When LaZn5P (P4/mmm) is calculated with DFT (PBEsol), the mean density of states in a window of roughly ±0.2 eV centred on E_F is 0.645 states/eV per atom, the second-order elastic constant C11 is 78.46 GPa, the second-order elastic constant C12 is 59.05 GPa, the second-order elastic constant C13 is 45.36 GPa, the second-order elastic constant C33 is 99.94 GPa and the second-order elastic constant C44 is -5.07 GPa. When Nb4CuSn (I422) is calculated with WC, the mean density of states in a window of roughly ±0.2 eV centred on E_F is 0.812 states/eV per atom. We ran DFT-LDA on Mg4Sc4ZnCu (Cmmm) and found that its mean density of states in a window of roughly ±0.2 eV centred on E_F is 1.067 states/eV per atom. We ran DFT-LDA on TiCo2Ga (Fm-3m) ((001) plane strained biaxially by +3%) and found that its mean density of states in a window of roughly ±0.2 eV centred on E_F is 0.823 states/eV per atom, its mean carrier speed at the Fermi energy is 2.453 10⁵ m/s, its electron spin polarization in an energy window around E_F is -0.66 % and its maximum local spin moment is 0.138 μ_B.